r²SCAN-D4//ωB97X-D3(BJ) run on gas-phase dissociative ionization e⁻ + TaCl4(NHMe) → TaCl4 + NHMe⁺ (rearranged) + 2 e⁻ (remark: not checked against measurements) finished: thermochemical threshold energy at 0 K = 9.56 eV
rev-vdW-DF2 run on the reaction H2O* + O* → 2 OH* on Mo(110) precovered with 10.7 O per nm², 1.12 nm² cell (remark: this method missed its lab check on clean surfaces' barriers; the layer has a lower arrangement that the search missed) finished: reverse activation barrier from the separately adsorbed products = 0.89 eV, energy of the transition state less that on the clean surface, both relative to the gas = 0.55 eV
RPBE//r²SCAN+rVV10 run on CoCl2(10-14) facet, reaction Co* + TMEDA(g) → Co(TMEDA)* (TMEDA = tetramethylethylenediamine) at a top Co atom (originally bonded to 5 Cl), lateral cell area of 1.49 nm² (remark: not checked against measurements) finished: reaction energy of the ligand's uptake = 0.10 eV
RPBE//rev-vdW-DF2 run on reaction Ni(tmeda)* → Ni* + tmeda* on Ni(111), tmeda: tetramethylethylenediamine (remark: DFT didn't follow the whole path) finished: activation barrier from the adsorbed reactant = 1.74 eV
r2SCAN run on niobium metal (space group Im-3m), Pb replacing Nb at the coherent twin interface with (112) twin plane, after a lateral shift from the ideal structure (remark: not checked against measurements; the reference site may not be converged) finished: segregation energy (on the site nearest the fault plane, negative if bound) = -0.001 eV
r2SCAN run on amorphous In-Zn mixed oxide with a molar In-to-Zn ratio of 5:1, O atom (bonded to 4 In; 3.89 Å from the defect) at interstitial H (charge -1; as a hydroxyl; nearest metals In at 2.7 Å, In at 2.8 Å, In at 2.8 Å, In at 2.8 Å and In at 2.9 Å) (remark: not checked against measurements; a learned potential made the glass; metals trap two of the electrons, and in HSE06 such forms are almost never as stable as charge +1; includes a lasting rearrangement of the glass; without the cell's charged background, about 0.2 eV higher per unit of positive charge; with the core hole its sign may differ) finished: initial-state O 1s binding-energy shift (relative to its element's mean in the defect-free film) = -0.13 eV, initial-state O 1s binding-energy shift (relative to the same atom without the defect) = -0.01 eV
optB88-vdW//rev-vdW-DF2 run on CH3C/Ru(10-11), simulation cell of 0.93 nm² in the surface plane (remark: a forced packing, past saturation) finished: mean formation energy per adsorbate (11.9 per nm², against CH4(g) and H2(g)) = 1.76 eV
HSE06 on r²SCAN geometries run on a-InGaZnO4 obtained at a quenching rate of 270 K ps⁻¹, Zn atom (bonded to 4 O; to 5 O without the defect; 1.73 Å from the defect) at an O vacancy holding one H (charge -1; as H on metal; the missing O was bonded to 2 In and 1 Ga; nearest metals Zn at 1.7 Å, In at 2.0 Å, In at 2.5 Å, Zn at 3.0 Å and Ga at 3.5 Å) (remark: such values missed their lab check; a learned potential made the glass; it may ionize in a larger cell; metals trap two of the electrons, and in HSE06 such forms are almost never as stable as charge +1) finished: quadrupole coupling C_Q of ⁶⁷Zn = -21.5 MHz
harmonic transition-state theory on rev-vdW-DF2 run on bond cleavage in Co(CH2CHCH2)(CO)3* yielding Co(CH2CHCH)(CO)3* and H* on the Co/Si-terminated (100) facet of CoSi decorated with Si adatoms at 14.1 nm⁻², simulation cell of 1.56 nm² in the surface plane (remark: this method missed its lab check on clean surfaces' barriers; the surface itself rearranges; an adsorbed state may be short-lived; may be too fast, as any rise to the separated fragments isn't counted) finished: log10 of the backward rate constant in s⁻¹ (300 °C, per site at unit coverages) = 0.4
HSE06 run on nitrogen substituting for oxygen in amorphous In2O3, at the position of a host O atom formerly bound to In (2.02 Å), In (2.10 Å) and In (2.16 Å) (remark: a learned potential made the glass; not checked against measurements, and a related check on crystals missed; one site in one model) finished: reaction energy of filling the O vacancy (negative if favourable) (from ½N2, charge 0 when empty and -1 when filled, Fermi level at the conduction band minimum) = 1.59 eV, reaction energy of filling the O vacancy (negative if favourable) (from ½N2, charge +2 when empty and -1 when filled, Fermi level at the conduction band minimum) = 2.73 eV
r²SCAN with semicore states run on amorphous Ga-Zn oxide (Ga:Zn = 1:2), Zn atom (bonded to 5 O at 1.92 to 2.30 Å), defect-free, quenched sample 2 (remark: such values missed their lab check; a learned potential made the glass; the sign means little, as η is near 1) finished: quadrupole coupling C_Q of ⁶⁷Zn = 15.0 MHz
binary-encounter-Bethe (BEB) theory on Hartree-Fock orbitals with an ωB97M-V threshold run on gaseous HfF4(NH3), name: amminetetrafluorohafnium (remark: not checked against measurements; Hartree-Fock's electronic state may differ from DFT's) finished: total electron-impact ionization cross section at 15 eV = 0.105 Å², total electron-impact ionization cross section at 20 eV = 1.07 Å², total electron-impact ionization cross section at 30 eV = 4.07 Å², total electron-impact ionization cross section at 50 eV = 7.31 Å², total electron-impact ionization cross section at 70 eV = 8.77 Å², total electron-impact ionization cross section at 100 eV = 9.47 Å²
B2GP-PLYP-D3(BJ)//ωB97X-D3(BJ) run on gas-phase dissociative ionization e⁻ + InMe2(OH2) → InMe(OH2) + CH3⁺ + 2 e⁻ (remark: not checked against measurements) finished: thermochemical threshold energy at 0 K = 10.82 eV
r²SCAN with semicore states run on amorphous In-Zn mixed oxide with a molar In-to-Zn ratio of 1:5, O atom (bonded to 1 In and 3 Zn at 1.90 to 2.30 Å), undefected host, quenched structure no. 1 (remark: such values missed their lab check; a learned potential made the glass) finished: quadrupole coupling C_Q of ¹⁷O = -2.03 MHz
PBE0-D3(BJ)/SMD//B3LYP-D4 run on breaking of the Y-O bond by aqueous F⁻ in yttrium silicate modeled as the cluster Y(OH)2(H2O)-OSi(OH)3, 1 M etchant, 3 more waters treated explicitly, bond from the metal to the incoming group forms first (remark: this method missed its lab check; the change with temperature is unreliable; rough, as its top isn't a saddle; the metal has fewer neighbors than in many solids, so may react far more easily than its film; the metal may hold too few waters; ωB97M-V's barriers on metals are below measured ones; forms with a further bridge, which can be much lower, were left out) finished: log10 of the Eyring rate per bond in s⁻¹ (80 °C, 1 mol/L of etchant) = 8.2
transition-state theory on optB88-vdW//r²SCAN+rVV10 run on a-Al2O3 with an OH site density of 7.2 sites/nm², reaction [C6H5N]H* + Hf(NMe2)4 → [C6H5N]Hf(NMe2)3* + HNMe2 (Hf(NMe2)4 = tetrakis(dimethylamido)hafnium) at a full inhibitor layer of aniline (bound by aniline + OH* → C6H6N* + H2O; 4.5 per nm²), A = 1.11 nm², P = 10 Pa (remark: not checked against measurements; from a constrained structure, not a true saddle; one patch of a glass that a learned potential made; the slab has a lower form; with estimated vibrations) finished: Arrhenius activation energy of the reaction from the adsorbed state (250 °C) = 5.22 eV, log10 of the rate constant of the reaction from the adsorbed state in s⁻¹ (250 °C) = -40.4, log10 of the reaction probability per collision (250 °C) = -51.5
r2SCAN run on Al5Mo (space group R-3c), Vac(Mo) defect finished: relaxation volume (192-site supercell) = 1.4 Å³
r²SCAN on r²SCAN+rVV10 geometries run on (110) slab in vacuum with 10 cation layers cleaved from bulk rock-salt MgO (space group Fm-3m), 2×2 lateral supercell (A = 50 Å²), top and bottom surfaces each carrying 7 H2O (remark: not checked against measurements) finished: energy relative to the bulk rock salt (Fm-3m) phase and free H2O at 0 K = -170.3 meV per cation
PBEsol ΔSCF on r²SCAN+rVV10 geometries run on bare RuAl(110), C atom (in C4H9S; bonded to 3 H and C) of reacted BuSH (split into C4H9S (on Ru) and H (on Ru)), coverage 1.00 per nm² (remark: not checked against measurements; other products may be lower) finished: core-level C 1s binding-energy shift (relative to C bonded to 3 H and C in gaseous BuSH, after adding the adsorbate-free surface's work function) = -1.29 eV
LDA on rescaled PBEsol geometries run on (7 7 5)-oriented rhodium metal surface (space group Fm-3m), non-reconstructed, misoriented from the (111) plane (remark: not checked against measurements) finished: surface energy = 2.82 J/m2
rev-vdW-DF2 run on Au_3 on low-temperature (α) cristobalite SiO2(101), 4.9 F·nm⁻², adsorbed without reacting with the surface (remark: the same calculation in r2SCAN+rVV10 missed its lab check; the flat form isn't level) finished: energy of the heaped or upright form less the flat-lying form = -0.06 eV
ωB97M-V/SMD//B3LYP-D4 run on Si–C bond cleavage by HF in the low-k organosilicate cluster model SiF3-CH3 in aqueous solution, associative pathway, 6 additional explicit waters, etchant concentration 1 mol/L (remark: this method missed its lab check) finished: Gibbs energy of the reactant complex relative to the separated reactants (25 °C) = 30.3 kJ/mol, Gibbs energy of the first transition state relative to the separated reactants (Si-F forms and H transfer, 25 °C) = 43.3 kJ/mol, Gibbs energy of the first intermediate relative to the separated reactants (adduct, 25 °C) = 11.7 kJ/mol, Gibbs energy of the second transition state relative to the separated reactants (Si-O forms, 25 °C) = 52.9 kJ/mol, Gibbs energy of the second intermediate relative to the separated reactants (adduct, 25 °C) = 38.9 kJ/mol, Gibbs energy of the third transition state relative to the separated reactants (Si-C breaks and H transfer, 25 °C) = 140.1 kJ/mol
r²SCAN+rVV10 run on 4H-SiC(0001), with one H on each top Si atom, reaction Si-H* + Si2Cl6 → Si-Si(SiCl3)Cl2* + HCl (ligand exchange on a hydrogen-ended surface; SiCl3 = trichlorosilyl), periodic cell with a 0.98 nm² cross section (remark: not checked against measurements; on the hexagonally stacked one of this polytype's two terraces) finished: activation barrier (from the adsorbed state) = 3.56 eV, transition-state energy (relative to the separated reactants) = 3.18 eV, reverse barrier (from the adsorbed products) = 2.18 eV, overall barrier (largest rise from any state to a later one, desorption included) = 3.56 eV
PBE0-D3(BJ)//ωB97X-D3(BJ) run on gaseous TaI3, name: tantalum triiodide (remark: not checked against measurements; probably a little low, as the bonds to iodine come out too short) finished: anion vertical detachment energy = 2.06 eV
PBE0-D3(BJ)//ωB97X-D3(BJ) run on the gas-phase protolysis Al(CH3)3 + HI → Al(CH3)2I + CH4 (remark: the same calculation in ωB97M-V missed its lab check on activation energies) finished: activation enthalpy at 298 K (from separated reactants, singlet path) = -13.4 kJ/mol
transition-state theory on ωB97M-V//r²SCAN+rVV10 run on amorphous HfO2 with 6.7 OH per nm², reaction benzaldehyde → benzaldehyde* (bound by its C and its O), 1.19 nm² cell, gas at 10 Pa (remark: r2SCAN+rVV10 missed its lab check on sticking probabilities; one patch of a glass that a learned potential made; the product can fall back, so it assumes a further step that takes 1 s) finished: log10 of the net rate per site in s⁻¹, ignoring competing reactions (150 °C) = -6.9, log10 of the net rate per site in s⁻¹, ignoring competing reactions (250 °C) = -6.5, log10 of the net rate per site in s⁻¹, ignoring competing reactions (350 °C) = -7.8, log10 of the net rate per site in s⁻¹, ignoring competing reactions (450 °C) = -8.7
transition-state theory on rev-vdW-DF2 run on single Pt_ad on clean W2N(001) (β-Mo2N type, tetragonal) (remark: the same calculation in r2SCAN+rVV10 missed its lab check on barriers; the surface is metastable, as it has a lower form) finished: rate per path of hopping in the easiest direction (25 °C) = 9.2e-16 s⁻¹, rate per path of hopping in the easiest direction (100 °C) = 3e-10 s⁻¹, rate per path of hopping in the easiest direction (250 °C) = 0.00057 s⁻¹, rate per path of hopping in the easiest direction (400 °C) = 1.7 s⁻¹
r²SCAN+rVV10 run on a-CaMgSi2O6, reaction Si-O + H2O → Si-OH + H-O of one molecule with one Si-O bond, for cleavage of one typical Si–O bond of length 1.59 Å, Si center bound to 4 O, departing O bound to 1 Si and 2 Ca, angles at O of 129° and 130° to the bond (remark: this method missed its lab check on reaction energies; a learned potential made the glass; other bonds change too; the search is unsure in glasses with a metal; the attacked bond doesn't fully break) finished: free energy of reaction (each gas at 1 bar, 25 °C) = 0.93 eV, free energy of reaction (each gas at 1 bar, 400 °C) = 1.61 eV, free energy of reaction (each gas at 1 bar, 900 °C) = 2.48 eV
r2SCAN run on O-deficient, Y-doped monoclinic HfO2 (P21/c), 12.5% of cation sites holding Y and 3.12% of O sites empty for charge neutrality, Hf28Y4O62 SQS supercell, one configuration, matched to the polar phase's (001) plane at 0% biaxial strain, own lowest-energy orientation (remark: not checked against measurements) finished: calculated band gap (counting any defect levels) = 4.27 eV
RPBE//rev-vdW-DF2 run on reaction CH* → C* + H* on Al/Sc-terminated Al3Sc(111) precovered with 14.6 N per nm², simulation cell of 1.16 nm² in the surface plane (remark: the surface itself rearranges; the layer rearranges into a lower form than its reference; the layer has a lower arrangement that the search missed; the barrier may be too high, as the path starts above the reactants' lowest state; counts from the reactant's rearranged layer; may include a further rebuilding of the surface) finished: activation barrier from the adsorbed reactant = 2.15 eV
r2SCAN run on wurtzite AlN with Sc on 33.3% of the cation sites, (0001) film at +2% biaxial strain, one quasi-random Al32Sc16N48 cell (remark: not checked against measurements) finished: longitudinal sound speed along c at open circuit = 8.53 km/s
HSE06+D3(BJ)//r²SCAN+rVV10 run on one platinum atom adsorbed on the bare (0001) face of β-phase Si3N4 (remark: the same calculation in r2SCAN+rVV10 missed its lab check on metal adatoms; the surface is metastable, as it has a lower form) finished: adsorption energy from the free atom (negative if bound) = -5.280 eV